With DFT-LDA, we obtain for a two-dimensional crystal of Ti$_2$SiAsTe$_2$ (P$\bar{4}$m2, No. 115) (number of layers: 3) a work function of 4.9 eV.